Simulation summary

Task: estimate the PBEsol+DMFT result for Nb2FeCo2 (Immm).
Answer: largest long-lived d-shell local moment in the paramagnetic state 1.142 μB, maximum short-time (τ = 0) d-shell moment 2.058 μB and QP mass enhancement 1.904

Task: estimate the PBEsol+DMFT result for orthorhombic IrCo6Ni5 (Cmmm).
Answer: largest long-lived d-shell local moment in the paramagnetic state 1.060 μB, maximum short-time (τ = 0) d-shell moment 1.697 μB and QP mass enhancement 2.557

Task: estimate the PBEsol+DMFT result for trigonal HfZrMoS6 (P-31m).
Answer: largest long-lived d-shell local moment in the paramagnetic state 0.707 μB, maximum short-time (τ = 0) d-shell moment 1.949 μB and QP mass enhancement 1.489

Task: estimate the PBEsol+DMFT result for tetragonal CoPtMn2 (I-4m2).
Answer: largest long-lived d-shell local moment in the paramagnetic state 3.717 μB and maximum short-time (τ = 0) d-shell moment 3.849 μB

Q: What does PBEsol+DMFT give for MoW6Al (P4/mmm)?
A: The largest long-lived d-shell local moment in the paramagnetic state is 0.000 μB, the maximum short-time (τ = 0) d-shell moment is 1.711 μB and the QP mass enhancement is 1.007.

Q: What does PBEsol+DMFT give for MoVSSe3 (P3m1)?
A: The largest long-lived d-shell local moment in the paramagnetic state is 0.543 μB, the maximum short-time (τ = 0) d-shell moment is 1.932 μB and the QP mass enhancement is 1.449.

Q: What does PBEsol+DMFT give for triclinic Cr2VNb2N5 (P-1) (ordered C2/m structure)?
A: The largest long-lived d-shell local moment in the paramagnetic state is 2.633 μB and the maximum short-time (τ = 0) d-shell moment is 2.902 μB.

Task: estimate the PBEsol+DMFT result for orthorhombic LiMnBiO (Pmma).
Answer: largest long-lived d-shell local moment in the paramagnetic state 4.103 μB and maximum short-time (τ = 0) d-shell moment 4.219 μB

Q: What does PBEsol+DMFT give for orthorhombic ZrFeS2 (Pmma) (remark: not the ground state)?
A: The largest long-lived d-shell local moment in the paramagnetic state is 2.749 μB and the maximum short-time (τ = 0) d-shell moment is 2.863 μB.

Task: estimate the PBEsol+DMFT result for orthorhombic TaTiCo6 (Pmm2) ((001) plane strained biaxially by +2%).
Answer: largest long-lived d-shell local moment in the paramagnetic state 0.362 μB, maximum short-time (τ = 0) d-shell moment 1.617 μB and QP mass enhancement 1.592

Q: What does PBEsol+DMFT give for α-MoB2 (P6/mmm)?
A: The largest long-lived d-shell local moment in the paramagnetic state is 0.143 μB, the maximum short-time (τ = 0) d-shell moment is 1.745 μB and the QP mass enhancement is 1.137.

Q: What does PBEsol+DMFT give for orthorhombic ordered VS0.5Se1.5 (Pmn21) ((001) plane strained biaxially by +1.5%)?
A: The largest long-lived d-shell local moment in the paramagnetic state is 0.760 μB, the maximum short-time (τ = 0) d-shell moment is 1.942 μB and the QP mass enhancement is 1.708.

Task: estimate the PBEsol+DMFT result for D019 MoCo3 (P63/mmc) (+1% biaxial strain in (0001), no Poisson relaxation).
Answer: largest long-lived d-shell local moment in the paramagnetic state 0.243 μB, maximum short-time (τ = 0) d-shell moment 1.771 μB and QP mass enhancement 1.541

Q: What does PBEsol+DMFT give for rhombohedral Sr2PtNiO6 (R-3) ((11-20) plane strained biaxially by -1.5%)?
A: The largest long-lived d-shell local moment in the paramagnetic state is 0.217 μB and the maximum short-time (τ = 0) d-shell moment is 1.273 μB.

Task: estimate the PBEsol+DMFT result for monoclinic ZrVS3Se (Pm) (under uniaxial strain of -0.75% in the [010] direction).
Answer: largest long-lived d-shell local moment in the paramagnetic state 0.952 μB, maximum short-time (τ = 0) d-shell moment 1.940 μB and QP mass enhancement 1.790

Q: What does PBEsol+DMFT give for Rh4Fe (R-3m)?
A: The largest long-lived d-shell local moment in the paramagnetic state is 2.222 μB and the maximum short-time (τ = 0) d-shell moment is 2.651 μB.

Q: What does PBEsol+DMFT give for trigonal FeCo9Pt2 (P3m1)?
A: The largest long-lived d-shell local moment in the paramagnetic state is 2.034 μB and the maximum short-time (τ = 0) d-shell moment is 2.509 μB.

Q: What does PBEsol+DMFT give for rhombohedral VSe2 (R3m)?
A: The largest long-lived d-shell local moment in the paramagnetic state is 0.583 μB, the maximum short-time (τ = 0) d-shell moment is 1.920 μB and the QP mass enhancement is 1.550.

Q: What does PBEsol+DMFT give for orthorhombic CaMn2O5 (Pmmn) (remark: not the ground state)?
A: The largest long-lived d-shell local moment in the paramagnetic state is 2.880 μB and the maximum short-time (τ = 0) d-shell moment is 3.094 μB.

Task: estimate the PBEsol+DMFT result for Pb2MnTe4 (R-3m).
Answer: largest long-lived d-shell local moment in the paramagnetic state 3.841 μB and maximum short-time (τ = 0) d-shell moment 3.957 μB

Task: estimate the PBEsol+DMFT result for V2Fe3Sn3 (Pmmm).
Answer: largest long-lived d-shell local moment in the paramagnetic state 1.907 μB, maximum short-time (τ = 0) d-shell moment 2.319 μB and QP mass enhancement 3.642

Task: estimate the PBEsol+DMFT result for GdCo2Ge2 (I4/mmm) (remark: not the ground state).
Answer: largest long-lived d-shell local moment in the paramagnetic state 0.204 μB, maximum short-time (τ = 0) d-shell moment 1.413 μB and QP mass enhancement 1.329

Task: estimate the PBEsol+DMFT result for rhombohedral La2NiZrO6 (R-3) (using the La2NiTiO6 cell parameters).
Answer: largest long-lived d-shell local moment in the paramagnetic state 1.831 μB and maximum short-time (τ = 0) d-shell moment 1.883 μB

Task: estimate the PBEsol+DMFT result for monoclinic HfTiZr2O2 (Cm).
Answer: largest long-lived d-shell local moment in the paramagnetic state 0.073 μB, maximum short-time (τ = 0) d-shell moment 1.499 μB and QP mass enhancement 1.075